Calculated properties

LDA on r2SCAN+rVV10 geometries run on free-standing (210) slab of antipolar orthorhombic (Pbca) ZrO₂ with 8 cation layers, Miller indices referred to a 10.1 × 5.3 × 5.1 Å cell, 6 H₂O adsorbed per 74 Å² surface cell on each side (remark: the same calculation in r2SCAN+rVV10 missed its lab check) finished: surface energy (mean of both faces, relative to the crystal and free H2O at 0 K) = -0.69 J/m2, energy change from the bare film (per H2O taken up, negative if favorable) = -1.841 eV
RPBE on rescaled r2SCAN geometries run on Co1 Si2 (Fm-3m, No. 225), suspended (111)-oriented film, 0.61 nm in thickness,, 6 atomic layers thick, terminated on each side by Si 0.77 Å above the next Co plane before relaxation, ordered top-side F adsorption at 8.2×10¹⁴ atoms/cm², [1-21] transport at 300 K (remark: not checked against measurements) finished: ballistic conductance per width (Fermi level shifted by +0.1 eV) = 3.84 G₀/nm, ballistic conductance per width (Fermi level shifted by +0.2 eV) = 4.32 G₀/nm
r2SCAN+rVV10//rev-vdW-DF2 run on reaction Ta((CH3)3CN)(HN(CH3)2)(N(CH3)2)(NH2)* → Ta((CH3)3CN)(N(CH3)2)(NH2)* + HN(CH3)2* on N-terminated ε-TaN(10-11) (remark: this method puts whole depositions too far uphill) finished: reaction energy (each species adsorbed separately) = -1.28 eV
binary-encounter-Bethe (BEB) theory on G0W0 levels//ωB97X-D3(BJ) run on gaseous POBr3, name: tribromooxophosphorus (remark: this method missed its lab check) finished: peak total electron-impact ionization cross section = 16.1 Å²
HSE06 on r2SCAN+rVV10 geometries run on t-phase HfO₂ (P42/nmc) with 6.25% Gd (cation-site basis) and 1.56% compensating O vacancies (O-site basis), coherent with the (111) plane of the polar phase at 0% biaxial strain, in its own most stable orientation, one SQS supercell (Hf₃₀Gd₂O₆₃) (remark: not checked against measurements; the tetragonal cell is distorted, and is tetragonal only on average; 4f levels left out) finished: highest filled level relative to the polar Pca21 film's (aligned at the anions) = -0.08 eV, lowest empty level relative to the polar Pca21 film's (aligned at the anions) = 1.15 eV
r2SCAN+rVV10 run on bare GaAs(111)A(2×2) slab, reaction Ga(CH3)3(g) → Ga(CH3)2* + CH3* (dissociative adsorption; Ga(CH3)2 goes to the As atom and CH3 to the Ga atom) at two bonded surface atoms (bare Ga and bare As), A = 1.66 nm² per surface cell finished: length of the new Ga-As bond in the product = 2.52 Å, length of the new C-Ga bond in the product = 1.98 Å
HSE06-D3(BJ)//r2SCAN+rVV10 run on α-cristobalite SiO₂(101) with 4.9 single Si-OH groups per nm², etch step (*O)2(*S)SiF + HF(g) + NH3(g) → (*O)(*S)SiF2 + *OH + NH3(g) (HF breaking the Si-O back bond, with NH3 as the proton's relay; S in place of one of the site's O neighbours), surface area of 1.63 nm² per cell (remark: r2SCAN+rVV10 missed its lab check on barriers; a higher saddle may lie on the way; the saddle covers only a later part of the step) finished: activation barrier (from the adsorbed state) = 1.29 eV, transition-state energy (relative to the separated reactants) = -0.35 eV
r2SCAN+rVV10 run on aminated (001)-oriented monoclinic HfO₂ with surface densities of 3.8 nm⁻² for bridging NH₂ and 3.8 nm⁻² for bridging OH, surface Hf atom (bonded to 5 O, and to 2 O of the adsorbate; 1.3 Å below the adsorbate-free surface's top heavy atom) beside reacted CO2 (turned into CH2NO2 (with NH2 from the slab, on Hf)), adsorbate coverage of 0.95 per nm² (remark: the surface is metastable, as it has a lower form; other products may be lower) finished: shortest bond length Hf-O = 1.99 Å, longest bond length Hf-O = 2.21 Å, shortest bond length Hf-O (to the adsorbate) = 2.20 Å, longest bond length Hf-O (to the adsorbate) = 2.42 Å
ωB97M-V without VV10//ωB97X-D3(BJ) run on gaseous Si(OMe)3(acac), name: (acetylacetonato)trimethoxysilane (remark: not checked against measurements) finished: mean static electronic polarizability = 21.1 Å³
PBEsol ΔSCF on HSE06 geometries run on amorphous HfO₂ film on amorphous In₃GaZn₂O₈, Hf atom (bonded to 5 O at 2.00 to 2.19 Å and 1 N at 2.17 Å; bonded to the added N; 1.5 Å into the amorphous HfO2 from the interface) at N on O's site with added H (charge 0; 0.9 Å into the amorphous In3GaZn2O8 from the interface) in a stack (remark: atoms' shifts narrowly missed their lab check; one small model of the interface; the frozen core made Hf's shifts 21% too large in test molecules) finished: core-level Hf 4f binding-energy shift (relative to the mean line inside the amorphous HfO2 without the defect) = -0.33 eV, initial-state part of the Hf 4f shift (relative to the mean line inside the amorphous HfO2 without the defect) = -0.34 eV, final-state (screening) part of the Hf 4f shift (relative to the mean line inside the amorphous HfO2 without the defect) = 0.01 eV
G0W0@ωB97X-D3(BJ)//ωB97X-D3(BJ) run on gaseous Sb(tBu)Cl2, name: (tert-butyl)dichloroantimony (remark: not checked against measurements) finished: binding energy of occupied level 14 (counted from the highest, with levels of like energy grouped) = 19.0 eV, binding energy of occupied level 15 (counted from the highest, with levels of like energy grouped) = 22.7 eV, binding energy of occupied level 16 (counted from the highest, with levels of like energy grouped) = 24.5 eV, binding energy of occupied level 17 (counted from the highest, with levels of like energy grouped) = 25.1 eV, binding energy of occupied level 18 (counted from the highest, with levels of like energy grouped) = 25.8 eV
LAK on r2SCAN geometries run on InGaZnO₄:W (R3m) at a doping concentration of 7.7×10²⁰ cm⁻³ (6.25% of Zn replaced), Ga and Zn separated into different layers, periodic neutral dopants, undoped r2SCAN lattice parameters, site sym. 3m, w/o SOC (remark: the same calculation in HSE06 missed its lab check) finished: rise of the absorption edge (undoped host with as many electrons in rigid bands) = 1.409 eV, optical effective mass (undoped host with as many electrons in rigid bands) = 0.497 m_e, unscreened plasma energy (undoped host with as many electrons in rigid bands) = 2.06 eV
HSE06 ΔSCF on r2SCAN geometries run on Ga1 P1, vacancy–magnesium defect pair (Va_P–Mg_Ga), charge -2, atom: Ga with 3 P at 2.43 to 2.52 Å and 1 Mg at 2.87 Å, 2.0 Å from the defect (remark: such values missed their lab check, which had only other elements; one k-point can split like atoms by about 0.3 eV) finished: core-level Ga 2p binding-energy shift (relative to the perfect crystal) = -1.43 eV
LAK ΔSCF on r2SCAN geometries run on amorphous In-Zn-O with In:Zn = 1:2, Zn atom (neighbours O at 1.94, 1.97 and 1.98 Å; H at 1.66 Å; nearest metal Zn at 2.86 Å; 1.66 Å from the defect) at an O vacancy holding one H (charge -1; as H on metal; the missing O was bonded to 2 In and 2 Zn; nearest metals Zn at 1.9 Å, In at 2.1 Å, Zn at 2.4 Å, In at 2.5 Å and Zn at 2.9 Å) (remark: not checked against measurements; a learned potential made the glass; it may ionize in a larger cell; metals trap two of the electrons, and in HSE06 such forms are almost never as stable as charge +1; includes a lasting rearrangement of the glass; without the cell's charged background, about 0.2 eV higher per unit of positive charge) finished: core-level Zn 2p binding-energy shift (relative to its element's mean in the defect-free film) = 0.25 eV
r2SCAN-D4/SMD//B3LYP-D4 run on cleavage of the Ga–O bond by aqueous HF₂⁻ in the GaF₂(H₂O)-OGa(OH)₂(H₂O) cluster model of Ga₂O₃, 3 extra explicit H2O, [etchant] = 1 M, incoming ligand coordinates to the metal first (remark: this method missed its lab check; includes the metal's uptake of water; the metal may hold too few waters; forms with a further bridge, which can be much lower, were left out) finished: Gibbs energy of the reactant complex relative to the separated reactants (25 °C) = -44.2 kJ/mol, Gibbs energy of the first intermediate relative to the separated reactants (with the bond whole and a new group other than water on the metal, 25 °C) = -61.8 kJ/mol
ωB97M-V/SMD//B3LYP-D4 run on the aqueous cleavage of the Si-O bond of Si(OSiH3)F2-OSiH3 (a cluster model of SiO2) by acid hydrolysis with H3O⁺, 1 further explicit water, etchant at 1 mol/L, associative path (remark: this method missed its lab check; with so few waters the barrier may be far off) finished: gas-phase electronic part of the Gibbs energy barrier at 25 °C = 48.9 kJ/mol, continuum solvation part of the Gibbs energy barrier at 25 °C = -5.1 kJ/mol, zero-point part of the Gibbs energy barrier at 25 °C = 9.9 kJ/mol, thermal enthalpy part of the Gibbs energy barrier at 25 °C = -3.1 kJ/mol, entropic (-TΔS) part of the Gibbs energy barrier at 25 °C = 54.7 kJ/mol
DFT-HSE06 run on alpha-Al2O3 (R-3c), C on O's site next to Mg on Al's site, charge -1, spin 1, about C1 symmetry, nucleus: Al with 5 O at 1.87 to 2.01 Å and 1 C at 1.90 Å, 1.9 Å from the atom with the most spin (remark: the isotropic part lacks core polarization) finished: isotropic ²⁷Al hyperfine coupling a = -26.5 MHz, axial ²⁷Al hyperfine coupling b (A∥ = a + 2b) = 1.39 MHz
r2SCAN+rVV10 run on tetragonal (P42/nmc) ZrO₂ co-doped with 3.12 at.% Si and 3.12 at.% Ce (cation basis), cell and ions relaxed to zero stress, single Zr₃₀SiCeO₆₄ SQS cell (remark: this method missed its lab check) finished: energy relative to the polar Pca21 phase = -29.8 meV per formula unit
DFT-PBEsol run on Sb substituting for Cu at the Σ9 (221)[1-10] symmetric tilt grain boundary in fcc Cu, GB coverage of one Sb atom per 0.39 nm², uniaxial strain along the GB normal at 0 K with no lateral strain, 80-site bicrystal supercell, shortest dimension 5.1 Å, 12 Å between GBs, zero strain at the solute-free bicrystal length, positive in tension finished: normal stress (at 16.5% strain) = 14.7 GPa, normal stress (at 17.25% strain) = 13.8 GPa, normal stress (at 18% strain) = 12.8 GPa, normal stress (at 21% strain) = 14.3 GPa
harmonic transition-state theory on optB88-vdW//rev-vdW-DF2 run on reaction H₂* → 2 H* on Al/Sc-terminated Al₃Sc(111) precovered with 8.6 Cl per nm², in-plane cell area 1.16 nm² (remark: the same calculation in rev-vdW-DF2 missed its lab check on clean surfaces' barriers) finished: log10 of the forward rate constant in s⁻¹ (200 °C) = 3.4, log10 of the forward rate constant in s⁻¹ (300 °C) = 4.4, log10 of the forward rate constant in s⁻¹ (400 °C) = 5.1, log10 of the backward rate constant in s⁻¹ (300 °C, per site at unit coverages) = 3.5, log10 of the reaction probability per collision from the gas (300 °C, if the layer doesn't block it) = -6.7
DFT-r2SCAN run on amorphous oxide with a metal composition of In:Ga:Zn = 1:1:2, O atom (bonded to 1 Ga and 2 Zn; 2.55 Å from the defect) at interstitial H (charge +1; as a hydroxyl; nearest metals In at 2.7 Å, In at 2.8 Å, Zn at 2.9 Å, Zn at 2.9 Å and Ga at 3.1 Å) (remark: such values missed their lab check; a learned potential made the glass) finished: quadrupole coupling C_Q of ¹⁷O = 5.18 MHz, field-gradient asymmetry η = 0.26
HSE06 on r2SCAN geometries run on amorphous oxide with a metal composition of In:Ga:Zn = 1:2:1, In atom (bonded to 6 O; to 5 O without the defect; 3.86 Å from the defect) at an O vacancy holding one H (charge +1; as H on metal; the missing O was bonded to 1 In and 2 Zn; nearest metals Zn at 1.9 Å, In at 1.9 Å, Zn at 1.9 Å, Ga at 3.5 Å and Ga at 3.7 Å) (remark: such values missed their lab check, which had only other elements; a learned potential made the glass; includes a lasting rearrangement of the glass) finished: quadrupole coupling C_Q of ¹¹⁵In = 197 MHz
DFT-r2SCAN run on In1 P1, diffusion of interstitial gallium, path: the lowest for long-range travel, charge +1 (remark: this method missed its lab check) finished: lowest principal value of the saddle's elastic dipole less the ground state's orientation average (positive if it expands the crystal) = -5.4 eV, middle principal value of the saddle's elastic dipole less the ground state's orientation average (positive if it expands the crystal) = 4.5 eV, highest principal value of the saddle's elastic dipole less the ground state's orientation average (positive if it expands the crystal) = 4.5 eV
r2SCAN+rVV10 run on bare (110)-oriented W, band of the scissor of CH2 bonded to C and Ru (mixed with the C-C stretch of CH2 bonded to C and Ru; 2 modes per cell) at the reacting site after the step Ru(dmbd)(CO)3 → Ru(dmbd)(CO)2* + CO* (dmbd = 2,3-dimethylbutadiene), in-plane cell area of 1.1 nm² (remark: such values missed their lab check in r2SCAN+rVV10; the product may have lower forms) finished: harmonic wavenumber of the band's lowest mode = 1503 cm-1, harmonic wavenumber of the band's highest mode = 1509 cm-1